DFT results

formula	symmetry	case	method	remark	result
Se	-	thin film exposing the (001) face, thickness ≈ 11 Å, Te substituted for the outermost Se	HSE12s	-	computed band gap 0.0 eV
Sr3Mn2NiO9	P-3m1	-	r2SCAN meta-GGA	-	volume 11 Å³/atom
monoclinic HfSn₃S₇Se	Cm, no. 8	neutral selenium on the tin site (next to 5 S and 1 Se), supercell size: 24 atoms, reference: pure elements	r2SCAN+D3(BJ)	-	formation energy 2.5 eV
Sc3InS	Pm-3m	neutral In-on-S antisite, 40-atom cell, from the pure elements	HSE06 hybrid DFT	doubtful: it includes the strain energy of another functional's geometry	formation energy 6.7 eV
Pt₂Ag₅	-	thin film exposing the (100) face, parent-cubic {310} orientation, thickness of about 9 Å, with replacement of the outermost silver by gold	DFT-LDA	doubtful	density of states within about 0.2 eV of the Fermi level 0.339 states/eV per atom
orthorhombic Li₂CdLa₃Pd₃	Amm2, no. 38	-	r2SCAN meta-GGA	-	density of states within about 0.4 eV of the Fermi level 0.598 states/eV per atom
tetragonal Ir₃Zn	I4/mmm, no. 139	(100) face, 3.8 Å thick	vdW-DF	-	density of states within about 0.2 eV of the Fermi level 0.916 states/eV per atom
trigonal RhCu₂	P3̄m1, no. 164	silver at the rhodium position, 1/9 substitution	r2SCAN meta-GGA	-	density of states within about 0.4 eV of the Fermi level 0.667 states/eV per atom
rhombohedral Zr₃C₂	R3̄m, no. 166	(112̄0) face, 6.6 Å thick	r2SCAN+SOC	-	density of states within about 0.2 eV of the Fermi level 0.756 states/eV per atom
rhombohedral Ga₁₃CN	R3m, no. 160	-	DFT (PBEsol)	-	computed band gap 0.0 eV
orthorhombic InAl₃As₃Sb	Amm2, no. 38	-	HISS+SOC	-	computed widest gap near the Fermi level 1.472 eV; computed gap between filled and empty levels 1.472 eV
ZnWO4	P21/c	(001) surface, 5.1 Å film	vdW-DF3-opt1	doubtful: it includes the strain energy of another functional's geometry	surface energy 1.0 J/m2